Calculated properties

SrAgCu, (11-20) film, about 11 Å thick, with Au for the outermost Ag by r²SCAN (remark: doubtful) → density of states within about 0.2 eV of the Fermi level 0.398 states/eV per atom
yttrium tungsten oxide (YWO4) (Cmmm), (010)-oriented surface, 3.4-Å-thick slab by HSE → density of states within about 0.2 eV of the Fermi level 0.316 states/eV per atom
calcium zinc silicide (Ca3Zn2Si4) (C2/m), (010)-oriented surface, 4.1-Å-thick slab by HSE12s → density of states within about 0.2 eV of the Fermi level 0.527 states/eV per atom
copper antimonide (Cu8Sb), (110) film, around 11 angstroms thick, outermost copper swapped out for silver by HSE → density of states within about 0.2 eV of the Fermi level 0.290 states/eV per atom
hafnium carbide (Hf2C) (R-3m) by LDA → density of states within about 0.2 eV of the Fermi level 0.569 states/eV per atom, mean Fermi velocity 3.854 10⁵ m/s
ScTiCo2 (P4/mmm), (110) surface, 6.3 Å film by r²SCAN (remark: doubtful) → density of states within about 0.2 eV of the Fermi level 0.792 states/eV per atom, spin polarisation near the Fermi level -21.12 %, largest spin moment on one atom 1.343 μB
rubidium potassium platinum oxide (RbKPt2O4) (Amm2), (010)-oriented surface, 4.7-Å-thick slab by r²SCAN → density of states within about 0.2 eV of the Fermi level 0.508 states/eV per atom
scandium hafnium germanide (ScHfGe4) (Amm2), (010)-oriented surface, 7.6-Å-thick slab by GGA-PBEsol → density of states within about 0.2 eV of the Fermi level 0.618 states/eV per atom
intermetallic BaZn3Ga (100) surface (I4mm), 4.5-Å-thick slab by r2SCAN+D3(BJ)-ATM+SOC → density of states within about 0.2 eV of the Fermi level 0.614 states/eV per atom
Cu2STe (P4mm) by r2SCAN+D3(BJ) → density of states within about 0.2 eV of the Fermi level 0.617 states/eV per atom, mean Fermi velocity 4.437 10⁵ m/s
Ag2In3Bi (Fmm2) by r²SCAN → density of states within about 0.2 eV of the Fermi level 0.415 states/eV per atom
zirconium germanide (Zr2Ge) (I4/mmm) by r2SCAN+rVV10 → density of states within about 0.2 eV of the Fermi level 0.560 states/eV per atom
intermetallic FeCo2Pt (100) surface (I-4m2), 5.4-Å-thick slab by HISS → density of states within about 0.2 eV of the Fermi level 0.252 states/eV per atom, spin polarisation near the Fermi level -6.11 %, largest spin moment on one atom 3.541 μB
Sc3AgIn2 (P-3m1), (10-10) surface, 12.8 Å film by HSEsol → density of states within about 0.2 eV of the Fermi level 0.499 states/eV per atom
CaMg2Ir (Cmcm), (001) surface, 12.0 Å film by HSE → density of states within about 0.2 eV of the Fermi level 0.300 states/eV per atom
intermetallic HfPdAgAl (110) surface (F-43m), 6.8-Å-thick slab by GGA-PBEsol (remark: doubtful) → density of states within about 0.2 eV of the Fermi level 0.717 states/eV per atom
tantalum titanium carbide (Ta3TiC4) (I4/mmm), (100)-oriented surface, 11.0-Å-thick slab by LDA → density of states within about 0.2 eV of the Fermi level 0.419 states/eV per atom
intermetallic CrIr2 (001) surface (Cmcm), 10.6-Å-thick slab by r2SCAN+rVV10 → density of states within about 0.2 eV of the Fermi level 1.012 states/eV per atom
intermetallic BaLa2Co (11-20) surface (P-3m1), 10.1-Å-thick slab by r2SCAN+rVV10 → density of states within about 0.2 eV of the Fermi level 1.264 states/eV per atom
Sc5Co4Pd (P4/mmm), (110) surface, 6.5 Å film by r²SCAN → density of states within about 0.2 eV of the Fermi level 0.848 states/eV per atom
intermetallic TaWCo4 (10-10) surface (P63mc), 4.0-Å-thick slab by r²SCAN → density of states within about 0.2 eV of the Fermi level 0.784 states/eV per atom, spin polarisation near the Fermi level -25.05 %, largest spin moment on one atom 1.909 μB
intermetallic Cr8Ru5, (10-11) film, approximately 8 Å thick by r²SCAN → density of states within about 0.2 eV of the Fermi level 1.095 states/eV per atom
PdAgZn2 (Fm-3m) by HISS → density of states within about 0.2 eV of the Fermi level 0.247 states/eV per atom, mean Fermi velocity 14.38 10⁵ m/s
Hf1 Se2 Ta1 Te2 (C2/m), sheet, 1 layer thick by optB88-vdW (remark: doubtful) → density of states within about 0.2 eV of the Fermi level 0.512 states/eV per atom
zirconium molybdenum germanide (Zr2MoGe6) (C222) by r²SCAN → density of states within about 0.2 eV of the Fermi level 0.264 states/eV per atom
intermetallic Ca2Ir2Ni (100) surface (Immm), 8.7-Å-thick slab by r²SCAN (remark: doubtful) → density of states within about 0.2 eV of the Fermi level 0.800 states/eV per atom
intermetallic CaHgSn (10-10) surface (P63mc), 8.3-Å-thick slab by HSE → density of states within about 0.2 eV of the Fermi level 0.421 states/eV per atom
intermetallic Ca2Pd3 (100) surface (P4/mbm), 14.0-Å-thick slab by GGA-PBEsol → density of states within about 0.2 eV of the Fermi level 0.364 states/eV per atom
strontium iridium germanide (Sr2IrGe) (Amm2), (010)-oriented surface, 11.8-Å-thick slab by GGA-PBEsol → density of states within about 0.2 eV of the Fermi level 0.689 states/eV per atom
intermetallic PtNiCu3 (Imm2) by LDA → density of states within about 0.2 eV of the Fermi level 0.693 states/eV per atom
intermetallic Cr5Co (100) surface (Cmmm), 7.9-Å-thick slab by r²SCAN (remark: doubtful) → density of states within about 0.2 eV of the Fermi level 0.717 states/eV per atom, spin polarisation near the Fermi level 16.10 %, largest spin moment on one atom 2.721 μB
chromium silicide (CrSi) (P4/nmm) by LDA → density of states within about 0.2 eV of the Fermi level 0.431 states/eV per atom, mean Fermi velocity 3.148 10⁵ m/s